DFT results

Formula, Case, Functional, Remark, Stable charge with the Fermi level at the VBM of monoclinic ZrO2 [e], Stable charge with the Fermi level at the CBM of monoclinic ZrO2 [e]
H interstitial defect in the vicinity of the monoclinic ZrO₂(001)/a-SiO₂ interface, "within amorphous SiO₂, 0.4 Å off interface 1, attached to 1 O in charge state q = +1, to 2 Zr in charge state q = -1", HISS, one site in one model; shallow levels aren't counted; its depth differs with its charge, 1, -1